Q: What does PBE give for CaIrO3 (I4/mcm)?
A: The E_f is -1.58 eV/atom.

Q: What does PW91 give for TaMnB2 (Amm2, no. 38) (-0.75% isotropic strain within the (010) plane)?
A: The mean Fermi velocity ⟨v_F⟩ is 3.085 10⁵ m/s.